We ran r2SCAN on Ce2O3 in #164 and found that its N(E) within ~0.2 eV of EF is 1.866 states/eV per atom, its spin polarisation near the Fermi level is 97.24 % and its maximum local spin moment is 0.823 Bohr magnetons.
We ran r2SCAN on SiGe in #15 and found that its N(E) within ~0.2 eV of EF is 0.086 states/eV per atom.
We ran LDA on In2AsSb in #166 and found that its N(E) within ~0.2 eV of EF is 0.557 states/eV per atom and its average Fermi velocity is 8.050 10⁵ m/s.
When Ge incorporated on the C sublattice in ZrHfCN in #160 (1/7 substitution) is calculated with PBEsol, the N(E) within ~0.4 eV of EF is 0.252 states/eV per atom.
When fcc Cu (111) (thickness t = 8.2 Å) is calculated with PBEsol, the N(E) within ~0.2 eV of EF is 0.330 states/eV per atom.
We ran LDA on a sheet of SnO in Pmn21 (2 layers) and found that its CBM depth below vacuum is 3.39 eV. Measurements on SnO (P4/nmm) find an electron affinity of 3.8 eV (printed film about 4 nm thick, UPS).
When Ga2ZnLi3Na3 in #8 is calculated with RPBE (remark: doubtful: it includes the strain energy of another functional's geometry), the ΔE_mix vs. C2/m Na6ZnGa2 and C2/m Li6ZnGa2 is 49.63 meV/atom.
We ran MACE-MPA-0 (machine-learned potential) on a neutral Fe-on-Pd antisite in Fe2Pt3PdNi2 in Cmmm (32-atom cell, from the pure elements) and found that its defect formation enthalpy ΔHf is 0.01 eV.
We ran PBEsol on GaIn4As5 (11-20) in #160 (thickness t = 6.4 Å) and found that its ionisation energy is 4.95 eV.
When WMoS4 in Pmmn is calculated with PBE (remark: doubtful), the electron effective mass is 0.66 mₑ.
We ran PBE on a neutral B vacancy defect (site 2 of 2) in NiCoB2 in #38 (cell size N_atoms = 24) and found that its N(E) within ~0.4 eV of EF is 0.517 states/eV per atom.
We ran LDA on ZrSiC2 (11-20) in #160 (thickness t = 9.9 Å) (remark: doubtful: it includes the strain energy of another functional's geometry) and found that its surface energy σ is 1.47 J/m².